Simulation summary

| crystal | space group | case | functional | remark | result |
|---|---|---|---|---|---|
| In7Sb3Te6 | F222 | wavelength: 850, thickness: 800, diameter: 10, bias: 2.8, gap: HSE06, bands: hse06 | a photodiode's simulation (drift-diffusion, with HSE06's gap and carriers and r²SCAN's spectrum) | - | quantum efficiency at 850 nm 96 %; saturation current density 14556.4 A/cm² |
| tetragonal titanium nitride bromide (TiNBr) | P4/nmm | wavelength: 850, thickness: 1500, diameter: 30, bias: 3, gap: HSE06, bands: hse06, shift: -0.2 | a photodiode's simulation (drift-diffusion from r²SCAN and HSE06, with an input set by hand) | with an input set by hand | quantum efficiency at 850 nm 100 %; saturation current density 1896.5 A/cm² |
| chalcopyrite CdSiAs2 | I-42d | wavelength: 850, thickness: 800, diameter: 10, bias: 2.8, gap: HSE06, bands: hse06 | a photodiode's simulation (drift-diffusion, with HSE06's gap and carriers and r²SCAN+rVV10's spectrum) | - | quantum efficiency at 850 nm 0.00 %; bandwidth-efficiency product 0.00 GHz |
| cubic LiZrPdIn | F4̄3m | wavelength: 850, thickness: 800, diameter: 10, bias: 2.8, gap: HSE06, bands: hse06 | a photodiode's simulation (drift-diffusion, with HSE06's gap and carriers and r²SCAN's spectrum) | - | quantum efficiency at 850 nm 97 %; saturation current density 8103.2 A/cm² |